With r²SCAN, we obtain for BiGdO4 (space group C2/c, monoclinic) a bulk over shear modulus of 2.35, a longitudinal sound speed of 4.95 km/s, a transverse sound speed of 2.58 km/s, a mean sound speed of 2.88 km/s, a Debye temperature of 360 K and a minimum lattice thermal conductivity of 0.99 W/(m K).
Calculations on Co5Zr2B4 (space group Fmmm, orthorhombic) with r²SCAN yield an electrons per atom (filled shells, Zr 4d) of 2.9, a band centre from the Fermi level (filled shells, Zr 4d) of -2.93 eV, an electrons per atom (filled shells, Co 3d) of 7.8, a band centre from the Fermi level (filled shells, Co 3d) of -2.58 eV, an electrons per atom (filled shells, B 2p) of 2.6 and a band centre from the Fermi level (filled shells, B 2p) of -4.29 eV.
With r²SCAN, we obtain for PtPd4W (space group P2/m, monoclinic) a mean Bader basin volume (W) of 13.6 Å³, a mean Bader basin volume (Pd) of 15.0 Å³ and a mean Bader basin volume (Pt) of 16.6 Å³.
Calculations on Bi3TiTaO9 (space group P21) with r²SCAN yield a shear modulus of 57.6 GPa, a Young's modulus of 139 GPa, a Poisson ratio of 0.20, a density of 8.91 g/cm³, a hydrostatic bulk modulus of 77.0 GPa and a universal anisotropy index of 0.36.
With r2SCAN+rVV10, we obtain for ScP2Se6 (space group R3, rhombohedral) a plasma frequency of 0.83 eV, a rms Fermi velocity of 1.01 ×10⁵ m/s, a resistivity times mean free path of 80.0 ×10⁻¹⁶ Ω m², a lowest plasma frequency of 0.51 eV, a highest plasma frequency of 0.95 eV and a resistivity times mean free path along best axis of 62.3 ×10⁻¹⁶ Ω m².
With r²SCAN, we obtain for RhAlCdO4 (space group P4_122, tetragonal) a mean Bader basin volume (Cd) of 16.0 Å³, a mean Bader basin volume (Al) of 3.2 Å³, a mean Bader basin volume (Rh) of 12.6 Å³ and a mean Bader basin volume (O) of 11.6 Å³.
Calculations on CsCl-type GdAl (space group Pm-3m) with r²SCAN yield a colour CIELAB (L*) of 82, a colour CIELAB (a*) of 1, a colour CIELAB (b*) of 0.00 and a colour CIELAB (C*) of 1.
With r2SCAN+rVV10, we obtain for C14H12CoF2O6 (space group P21/c) an electron effective mass of 14.00 m_e.
Calculations on Ag2PdN4O8 (space group P2_1/c, monoclinic) with r²SCAN yield an elastic constant (C11) of 44.2 GPa, an elastic constant (C12) of 33.0 GPa, an elastic constant (C13) of 17.4 GPa, an elastic constant (C22) of 56.6 GPa, an elastic constant (C23) of 18.0 GPa and an elastic constant (C33) of 26.1 GPa.
Calculations on CaPd4Sb2 (space group P42/mnm) with r²SCAN yield a states at Fermi level with spin-orbit coupling of 0.51 per eV per atom.
With r2SCAN + SOC, we obtain for Ba3PbTa2O9 (space group P-3m1) a valence spin splitting of 0.00 meV, a valence spin splitting coefficient α of 0.00 eV Å, a conduction spin splitting of 0.00 meV and a conduction spin splitting coefficient α of 0.00 eV Å.
Calculations on Tl2OsI2Br4 (space group C2/m) with r2SCAN+rVV10 yield a volume of 32 Å³/atom.